r²SCAN predicts that AgCuF4 (space group P-1) has an E<sub>f</sub> of -1.57 eV/atom.

r²SCAN predicts that rock salt CoO (space group Fm-3m) has an E<sub>f</sub> of -1.07 eV/atom. Experimentally, it has a formation enthalpy of -237.9 kJ/mol (cubic, 298.15 K).

r2SCAN+rVV10 predicts that TlBaBr<sub>3</sub> (space group Pnma) has an E<sub>f</sub> of -1.88 eV/atom.

PBE predicts that LiY5Sn3 (space group P63/mcm) has an E<sub>f</sub> of -0.62 eV/atom.

r²SCAN gives Y<sub>2</sub>Be<sub>4</sub>O<sub>7</sub> (space group P-4) an E<sub>f</sub> of -3.07 eV/atom.

r2SCAN+rVV10 predicts that Sr<sub>2</sub>ThP<sub>2</sub> (space group R-3m) has an E<sub>f</sub> of -1.31 eV/atom.

r2SCAN+rVV10 predicts that LaAgAs2 (space group Imm2) has an E<sub>f</sub> of -0.96 eV/atom.

r²SCAN predicts that NaCu<sub>3</sub>Nb<sub>4</sub>O<sub>12</sub> (space group Im-3) has an E<sub>f</sub> of -2.26 eV/atom.